Simulation summary

Crystal	Space group	System	Method	Remark	Result	observed
MoO6Sr3	C2/m, No. 12	P = 5 GPa	HSE06	-	cell parameter a 9.930 Å; b-axis lattice constant 5.795 Å; cell parameter along the c axis 5.917 Å; calculated density 5.323 g/cm³; nearest-neighbor distance averaged over all atoms 2.064 Å; minimum first-shell coordination distance d_min of O 1.901 Å	-
C12H12F4CuN2	P-1, No. 2	-	HSE06+D3(BJ)	-	formation energy from the elements -0.39 eV atom⁻¹	-
Lu2S3	R-3m, No. 166	-	r2SCAN+D3(BJ)	-	onset energy of strong light absorption (abs. coeff. 10/μm) 3.307 eV; reflectivity at 589 nm 19.91 %; 589 nm refractive index 2.611; Im(ñ) at 589 nm 0.000; 193 nm refractive index 2.190; Im(ñ) at 193 nm 1.512	-
CaGeIn2	Fm-3m, No. 225	at the lattice parameters of Li2CaGe	OFR2	-	DOS near EF (about ±0.2 eV) 0.387 states/eV per atom; average Fermi velocity 9.735 10⁵ m/s	-
Sr2Ca2Sb2Se	I4/mmm	-	MS1	-	formation energy from the elements -1.27 eV atom⁻¹	-
AuCaCoSi2	I-4m2, No. 119	-	r2SCAN	-	V/N 16.9 Å^3/atom	-
ordered Ba0.8Ca0.2Te	R-3m, No. 166	under biaxial strain of +1.5% in the (0001) plane	r2SCAN	-	total energy per atom referenced to zero strain 2.708 meV per atom; mean in-plane stress σ∥ (positive = tensile) 0.728 GPa	-
Sc4Ag2CuAl	R-3m	-	r2SCAN	-	V/N 19.2 Å^3/atom	-
wolframite-type MoNiO4	-	P = 20 GPa	mBJ	-	magnetic moment 0.33 Bohr magnetons per atom	-
PdWZr6	I4/mmm, No. 139	-	r2SCAN	-	V/N 20.8 Å^3/atom	-
BaO7Sn2Zr	C2, No. 5	-	SevenNet-0 (machine-learned potential)	-	wavenumber of the lowest-lying optical phonon at the Brillouin zone centre (negative if imaginary) 36.94 cm-1	-
CaIn2GeO6	R-3	R-3 order with 20% unlike pairs	r2SCAN	-	calculated density 6.203 g/cm³; nearest-neighbor distance averaged over all atoms 1.992 Å; cell parameter a 5.494 Å; cell parameter along the c axis 26.93 Å	-
Hf2MgO5	Cmcm, No. 63	-	MS2	-	directional harmonic mean hole mass ⟨1/mh*⟩⁻¹ 1.038 m_0; median energy of optical excitations 9.515 eV	-
BaO6PbTi2	Amm2, No. 38	-	PBEsol	-	V/N 12.5 Å^3/atom	-
In4NP2Sb	P3m1, No. 156	-	AM05	doubtful: it includes the strain energy of another functional's geometry	formation energy from the elements 0.04 eV atom⁻¹	-
GaNiS8W4	F-43m, No. 216	-	PET-OMat-S (machine-learned potential)	-	VRH shear modulus G 19.63 GPa; Hill Young's modulus EH 55.66 GPa; C11 160.6 GPa; C12 88.54 GPa; C44 12.76 GPa; Poisson's ratio (Hill) 0.418	-
GeBi2Te4	R-3m	-2.4% uniaxial strain along [11-20]	r2SCAN+rVV10	-	cell parameter a 4.322 Å; cell parameter along the c axis 42.48 Å; calculated density 7.367 g/cm³; nearest-neighbor distance averaged over all atoms 3.009 Å; minimum first-shell coordination distance d_min of Bi 3.034 Å; maximum first-shell Bi–neighbour separation r_max 3.254 Å	unstrained GeBi2Te4 (hexagonal, R-3m): a = 4.324, c = 41.38 Å; unstrained GeBi2Te4 (trigonal, R-3m): density = 7.512 g/cm³ (X-ray density)
ordered Zr2In0.5Ga0.5C	R-3m, No. 166	-	PBEsol	without LO-TO splitting	maximum zone-center phonon frequency (no LO-TO splitting) 578 cm-1	-
Li7NbO6	R3	+1% biaxial strain in the (11-20) plane	LDA	-	total energy per atom referenced to zero strain 1.142 meV per atom; mean in-plane stress σ∥ (positive = tensile) 1.957 GPa	-
C2CdN2S2	C2/c, No. 15	at the lattice parameters of CaC2N2S2	r2SCAN	-	nearest-neighbor distance averaged over all atoms 1.492 Å; ⟨d⟩ from the Cd site to its 4 NNs 2.498 Å	-
RbTaP2O8	C2/m	+1.5% uniaxial strain along [001], other dimensions held	HSE06	doubtful	directional harmonic mean hole mass ⟨1/mh*⟩⁻¹ 3.644 m_0	-
Ge2MoSi4Zr2	C222, No. 21	-	PET-OMat-S (machine-learned potential)	without LO-TO splitting	maximum zone-center phonon frequency (no LO-TO splitting) 338 cm-1	-
CNS2Y4	P2/m, No. 10	-	MGGAC	-	DOS near EF (about ±0.2 eV) 0.207 states/eV per atom	-
Ag5O4SbSe	P4/nmm, No. 129	-	PBEsol	-	computed band gap Eg 0.00 eV	-
MoNbS4	-	2D sheet	r2SCAN	-	electron work function 6.17 eV	-
AsGeMgSb	P1, No. 1	-	MACE-MPA-0 (machine-learned potential)	-	VRH shear modulus G 9.24 GPa; Hill Young's modulus EH 25.71 GPa; highest Gamma-point phonon wavenumber of the calculated cell 325.1 cm-1; energy per atom referenced to the I212121 atomic arrangement 23.00 meV per atom; Poisson's ratio (Hill) 0.391; longitudinal sound velocity vl (polycrystalline) 3.494 km/s	-
Ca2GeO6Ti	I4/m, No. 87	-	evGW@r2SCAN	-	computed band gap Eg 6.19 eV	-
CoGe6La	P4/mmm, No. 123	-	r2SCAN	-	V/N 19.3 Å^3/atom	-
Ag2HfO4Rb2	C222, No. 21	-	revTPSS	-	computed direct band gap 1.394 eV	-
Be2F8Na2Sr	R-3m, No. 166	shear strain of +1.2% between the [11-20] and [1-100] directions	HSE06	-	computed band gap Eg 9.40 eV	-
TaTiCo6	I4mm	-	r2SCAN	doubtful	computed band gap Eg 0.00 eV	-
Ag2BaMgO8P2	P-3, No. 147	-	r2SCAN	doubtful	directional harmonic mean hole mass ⟨1/mh*⟩⁻¹ 1.687 m_0	-